Calculated properties

At the ωB97M-V//r²SCAN+rVV10 with a CCSD(T) cluster correction level, the reaction Ge2H6(g) + H* → GeH3* + GeH4(g) (exchange with a surface group; the two bonds swap partners) at a surface Si atom on H-covered Si(001)-2×1, strained by −3.0% in its plane (2.22 nm² cell) (remark: not checked against measurements) shows a reactant adsorption energy (negative if bound) of -0.42 eV, a reaction energy from separated reactants to separated products of -0.18 eV, a product-complex energy relative to the separated reactants (products adsorbed, not yet desorbed) of -0.40 eV and an energy needed to release the adsorbed product into the gas phase of 0.22 eV.
At the ωB97M-V//r²SCAN+rVV10 with a CCSD(T) cluster correction level, the reaction N-H* + SiMe3(NMe2) → N-SiMe3* + HNMe2 (first ligand exchange) on α-cristobalite SiO2(101) slab bearing 4.9 NH2 groups per square nanometer of surface (surface cell area 1.63 nm²) (remark: not checked against measurements; the surface is metastable, as it has a lower form) shows a reactant adsorption energy (negative if bound) of -0.66 eV, a reaction energy from separated reactants to separated products of -0.46 eV, a product-complex energy relative to the separated reactants (products adsorbed, not yet desorbed) of -0.90 eV and an energy needed to release the adsorbed product into the gas phase of 0.44 eV.